Calculated properties

compound & symmetry & system & functional & near-Fermi-level density of states (DOS, window half-width ≈ 0.2 eV) [states/eV per atom] \\
\hline
Zr5Co & P4/mmm & on the lattice of Ti5Co & PBEsol+SOC & 0.896 \\